Calculated properties

| Formula | Case | Method | Remark | Result |
|---|---|---|---|---|
| bare (100) surface of TiN | ordered monolayer of the carboxylic acid C12H22O2 (R-COOH → RCOO* + ½ H2, R = undec-10-enyl) | BEEF-vdW on rev-vdW-DF2 geometries | not checked against measurements; a small difference, which magnifies errors | reaction energy per added molecule (on going from 3.20 to 3.74 per nm², negative if favourable) -3.5 eV; reaction energy per added molecule (on going from 3.74 to 4.48 per nm², negative if favourable) -2.7 eV |
| clean Ir(111) single-crystal surface | ordered monolayer of the sulfonic acid C6H6O3S (R-SO3H → RSO3* + ½ H2, R = phenyl) | r2SCAN+rVV10 on rev-vdW-DF2 geometries | not checked against measurements; a thicker slab probably binds a little more strongly; a small difference, which magnifies errors | reaction energy per added molecule (on going from 3.93 to 4.49 per nm², negative if favourable) -1.8 eV; reaction energy per added molecule (on going from 4.49 to 5.24 per nm², negative if favourable) -2.0 eV |
| bare Ta(110) | ordered monolayer of the sulfonic acid C8H18O3S (R-SO3H → RSO3* + ½ H2, R = octyl) | r2SCAN+rVV10 on rev-vdW-DF2 geometries | not checked against measurements; a small difference, which magnifies errors | reaction energy per added molecule (on going from 3.72 to 4.35 per nm², negative if favourable) -3.3 eV; reaction energy per added molecule (on going from 4.35 to 5.21 per nm², negative if favourable) -2.9 eV |
| bare (110) surface of NiAl | ordered monolayer of the carboxylic acid C7H5F9O2 (R-COOH → RCOO* + ½ H2, R = 1H,1H,2H,2H-perfluorohexyl) | BEEF-vdW on rev-vdW-DF2 geometries | not checked against measurements; a small difference, which magnifies errors | reaction energy per added molecule (on going from 2.47 to 2.89 per nm², negative if favourable) -2.3 eV; reaction energy per added molecule (on going from 2.89 to 3.46 per nm², negative if favourable) -1.0 eV |
| H-terminated Si(110) (one H per surface Si atom) | ordered monolayer of the alkyne C6H10 (Si-H* + R-C≡CH → Si-CH=CHR*, R = butyl) | r2SCAN+rVV10 on rev-vdW-DF2 geometries | not checked against measurements; a small difference, which magnifies errors | reaction energy per added molecule (on going from 3.19 to 4.79 per nm², negative if favourable) -2.2 eV |
| bare monoclinic ZrO2(-111) | ordered monolayer of the carboxylic acid C12H22O2 (R-COOH → RCOO* + H*, R = undec-10-enyl, H* on a surface anion) | rev-vdW-DF2 | not checked against measurements; a small difference, which magnifies errors | reaction energy per added molecule (on going from 2.25 to 4.51 per nm², negative if favourable) -2.3 eV |
| clean Pt(111) single-crystal surface | ordered monolayer of the phosphonic acid C7H9O3P (R-PO(OH)2 → RPO3H* + ½ H2, R = benzyl) | r2SCAN+rVV10 on rev-vdW-DF2 geometries | not checked against measurements; a small difference, which magnifies errors | reaction energy per added molecule (on going from 4.28 to 5.00 per nm², negative if favourable) 0.0 eV |
| unpassivated (10-10) face of wurtzite ZnO | ordered monolayer of the sulfonic acid C10H5F17O3S (R-SO3H → RSO3* + H*, R = 1H,1H,2H,2H-perfluorodecyl, H* on a surface anion) | optB88-vdW on rev-vdW-DF2 geometries | not checked against measurements; a small difference, which magnifies errors | reaction energy per added molecule (on going from 1.99 to 2.39 per nm², negative if favourable) -3.6 eV; reaction energy per added molecule (on going from 2.39 to 2.98 per nm², negative if favourable) -4.8 eV |
| adsorbate-free β-phase Ga2O3(010) | ordered monolayer of the phosphonic acid C6H7O3P (R-PO(OH)2 → RPO3H* + H*, R = phenyl, H* on a surface anion) | rev-vdW-DF2 | not checked against measurements; the uncoated surface has a lower, rebuilt form; a small difference, which magnifies errors; at one density or more, protons moved, so the layer isn't quite the equation's product; at one density or more, includes a rearrangement of the surface | reaction energy per added molecule (on going from 1.46 to 2.91 per nm², negative if favourable) -3.6 eV; reaction energy per added molecule (on going from 2.91 to 4.37 per nm², negative if favourable) -2.2 eV |
| bare rutile GeO2(110) | ordered monolayer of the thiol C8H18S (R-SH → RS* + H*, R = octyl, H* on a surface anion) | rev-vdW-DF2 | not checked against measurements; sensitive to the slab's thickness; a small difference, which magnifies errors | reaction energy per added molecule (on going from 2.80 to 3.74 per nm², negative if favourable) -1.1 eV |
| bare MgO(100) | ordered monolayer of the alcohol C4H10O (R-OH → RO* + H*, R = butyl, H* on a surface anion) | optB88-vdW on rev-vdW-DF2 geometries | not checked against measurements; a small difference, which magnifies errors; at one density or more, protons moved, so the layer isn't quite the equation's product | reaction energy per added molecule (on going from 3.25 to 3.79 per nm², negative if favourable) -0.9 eV; reaction energy per added molecule (on going from 3.79 to 4.55 per nm², negative if favourable) -1.4 eV |
| bare (110) surface of RuAl | ordered monolayer of the alcohol C18H38O (R-OH → RO* + ½ H2, R = octadecyl) | BEEF-vdW on rev-vdW-DF2 geometries | not checked against measurements; r2SCAN+rVV10's magnetism here may be an artefact; a small difference, which magnifies errors | reaction energy per added molecule (on going from 3.19 to 3.99 per nm², negative if favourable) -2.7 eV; reaction energy per added molecule (on going from 3.99 to 5.32 per nm², negative if favourable) -0.7 eV |
| clean Rh(111) single-crystal surface | ordered monolayer of the carboxylic acid C12H24O2 (R-COOH → RCOO* + ½ H2, R = undecyl) | BEEF-vdW on rev-vdW-DF2 geometries | not checked against measurements; a small difference, which magnifies errors | reaction energy per added molecule (on going from 4.02 to 4.60 per nm², negative if favourable) -0.7 eV; reaction energy per added molecule (on going from 4.60 to 5.36 per nm², negative if favourable) -1.9 eV |
| OH-saturated 4H-SiC(0001), each outermost Si carrying one OH | ordered monolayer of the aminosilane C16H21NSi (O-H* + R-SiMe2(NMe2) → O-SiMe2R* + HNMe2, R = biphenyl-4-yl) | BEEF-vdW on rev-vdW-DF2 geometries | not checked against measurements; on the hexagonally stacked one of this polytype's two terraces; a small difference, which magnifies errors | reaction energy per added molecule (on going from 2.44 to 3.05 per nm², negative if favourable) 0.9 eV |
| Ge(111), with one H on each top Ge atom | ordered monolayer of the alkene C20H40 (Ge-H* + R-CH=CH2 → Ge-CH2CH2R*, R = octadecyl) | BEEF-vdW on rev-vdW-DF2 geometries | not checked against measurements; a small difference, which magnifies errors | reaction energy per added molecule (on going from 3.61 to 4.81 per nm², negative if favourable) -2.2 eV |
| clean Co(0001) single-crystal surface | ordered monolayer of the alcohol C18H38O (R-OH → RO* + ½ H2, R = octadecyl) | r2SCAN+rVV10 on rev-vdW-DF2 geometries | not checked against measurements; a small difference, which magnifies errors | reaction energy per added molecule (on going from 3.81 to 4.76 per nm², negative if favourable) -2.4 eV; reaction energy per added molecule (on going from 4.76 to 5.44 per nm², negative if favourable) -0.4 eV |